- Mg2Cu3P in P63/mmc, (10-10) surface, 4.3 Å film: PBEsol (remark: doubtful) D(E) averaged from about 0.2 eV below to about 0.2 eV above E$_F$ 0.191 states/eV per atom
- Ca$_2$RuGa$_3$ in P6$_3$/mmc, (10$\bar{1}$0) facet, 4.7 Å thick layer: r2SCAN D(E) averaged from about 0.2 eV below to about 0.2 eV above E$_F$ 0.669 states/eV per atom
- Sc5RuAl4 in P4/mmm: r2SCAN D(E) averaged from about 0.2 eV below to about 0.2 eV above E$_F$ 0.367 states/eV per atom
- Zr$_5$Ru in P4/mmm: HSE06 D(E) averaged from about 0.2 eV below to about 0.2 eV above E$_F$ 0.776 states/eV per atom
- Pt$_2$AuGa$_2$ in P4/mbm, (100) facet, 3.7 Å thick layer: HSE06 D(E) averaged from about 0.2 eV below to about 0.2 eV above E$_F$ 0.360 states/eV per atom
- Sc$_6$In$_2$O in Fm$\bar{3}$m, (111) facet, 5.1 Å thick layer: HSE06 D(E) averaged from about 0.2 eV below to about 0.2 eV above E$_F$ 0.989 states/eV per atom
- TiMo3 in Cmmm: r2SCAN D(E) averaged from about 0.2 eV below to about 0.2 eV above E$_F$ 0.834 states/eV per atom, Fermi-surface average of v$_F$ 4.594 10⁵ m/s
- chromium gallium carbide in R$\bar{3}$m, (11$\bar{2}$0) facet, 7.1 Å thick layer: HSE12 D(E) averaged from about 0.2 eV below to about 0.2 eV above E$_F$ 0.142 states/eV per atom, spin polarization ratio near the Fermi energy -6.02 %, maximum local spin moment 2.824 μB
- MoReS$_3$Te in Pm, 2D form, 3L: LDA (remark: doubtful: the cells may differ in a second way, such as a distortion that only some of them made, so their differences needn't come from the stated change) D(E) averaged from about 0.2 eV below to about 0.2 eV above E$_F$ 0.615 states/eV per atom
- CaLa$_4$Zn$_5$ in P4/mmm: EV93 D(E) averaged from about 0.2 eV below to about 0.2 eV above E$_F$ 0.931 states/eV per atom
- HfZr3Nb in P-1, (010) surface, 7.0 Å film: PBEsol D(E) averaged from about 0.2 eV below to about 0.2 eV above E$_F$ 1.269 states/eV per atom
- L12 Mn3Sb in Pm-3m, (111) surface, 8.7 Å film: PBEsol D(E) averaged from about 0.2 eV below to about 0.2 eV above E$_F$ 1.045 states/eV per atom, spin polarization ratio near the Fermi energy -13.99 %, maximum local spin moment 2.495 μB
- WNi$_2$ in P6/mmm: HISS D(E) averaged from about 0.2 eV below to about 0.2 eV above E$_F$ 0.503 states/eV per atom, Fermi-surface average of v$_F$ 6.449 10⁵ m/s
- MgPt$_5$Ag$_2$ in I4/mmm, (100) facet, 3.9 Å thick layer: HSE06 D(E) averaged from about 0.2 eV below to about 0.2 eV above E$_F$ 0.595 states/eV per atom
- Mg$_3$Ag$_2$Ga$_4$Al$_2$ in P$\bar{3}$m1, (10$\bar{1}$0) facet, 7.6 Å thick layer: BEEF-vdW D(E) averaged from about 0.2 eV below to about 0.2 eV above E$_F$ 0.386 states/eV per atom
- GdPd$_2$Si in Pnma, (100) facet, 7.3 Å thick layer: HSE06 D(E) averaged from about 0.2 eV below to about 0.2 eV above E$_F$ 0.375 states/eV per atom, spin polarization ratio near the Fermi energy 26.30 %, maximum local spin moment 7.172 μB
- Ta$_3$Mo in Pmma: HSE06 D(E) averaged from about 0.2 eV below to about 0.2 eV above E$_F$ 0.726 states/eV per atom
- Sr$_3$Cu$_2$In$_4$ in C2/m, (110) facet, 12.9 Å thick layer: PBEsol (remark: doubtful: the cells may differ in a second way, such as a distortion that only some of them made, so their differences needn't come from the stated change) D(E) averaged from about 0.2 eV below to about 0.2 eV above E$_F$ 0.743 states/eV per atom
- La$_7$Bi$_3$N$_2$ in Cmmm, (100) facet, 7.7 Å thick layer: r²SCAN+D4+SOC D(E) averaged from about 0.2 eV below to about 0.2 eV above E$_F$ 0.897 states/eV per atom
- Ni$_2$SnAs in Pmmn, (001) facet, 19.5 Å thick layer: r²SCAN+rVV10 D(E) averaged from about 0.2 eV below to about 0.2 eV above E$_F$ 0.558 states/eV per atom
- CsCl-type NpAs in Pm-3m, (110) surface, 12.1 Å film: PBEsol D(E) averaged from about 0.2 eV below to about 0.2 eV above E$_F$ 2.606 states/eV per atom, spin polarization ratio near the Fermi energy 90.62 %, maximum local spin moment 3.877 μB
- IrPt, (001)-oriented film, thickness ~8 Å, Rh replacing the outermost Ir atoms: TM D(E) averaged from about 0.2 eV below to about 0.2 eV above E$_F$ 1.347 states/eV per atom
- NiV$_2$S$_4$ in C2/m, (010) facet, 7.9 Å thick layer: HSE06 D(E) averaged from about 0.2 eV below to about 0.2 eV above E$_F$ 0.290 states/eV per atom
- YGeS in I4/mmm, (100) facet, 7.5 Å thick layer: HISS D(E) averaged from about 0.2 eV below to about 0.2 eV above E$_F$ 0.276 states/eV per atom